Simulation summary

At the r²SCAN+rVV10 level, the reaction HfCl4 → HfCl3* + Cl* at a full inhibitor layer of hexafluoroacetylacetone (enol) (bound by Hhfac + OH* → C5HO2F6* + H2O; 2.5 per nm²), less one molecule per cell, on amorphous HfO2 with 6.7 OH per nm² (1.19 nm² cell) (remark: one patch of a glass that a learned potential made; the reference layer relaxed to a lower form) shows a Bader charge on the reacting O atom in the transition state of -1.40 e and a Bader charge on the reacting Cl atom in the transition state of -0.72 e.